Calculated properties

AM05 gives HfW2MoN4 (space group P-3m1) (+1.5% biaxial strain in the (10-10) plane) a density of states within about 0.2 eV of the Fermi energy of 0.361 states/eV per atom.
PBE+U predicts that Cr3BTeO9 (space group #173) has a net spin moment of 0.64 μ_B/atom.
PBEsol+D3(BJ) predicts that ordered Cd0.8Mg0.2Se (space group #119) has an electron effective mass m* of 0.09 m0.
PET-MAD-S 1.6 (machine-learned potential) predicts that AlIn3SbP3 (space group #25) has an atomic volume of 26.5 A^3/atom.
LDA predicts that Au3TaS2Te2 (space group Cmm2) has an atomic volume of 26.4 A^3/atom.
r2SCAN gives pyrochlore Mn2Y2O7 (uniaxial strain ε = -2.25% along [001]) an electron effective mass m* of 0.91 m0.
PET-OMat-S (machine-learned potential) gives SnCaS3 (space group #160) an atomic volume of 23.1 A^3/atom.
r2SCAN gives In2TeS (space group Fmmm) an atomic volume of 30.2 A^3/atom.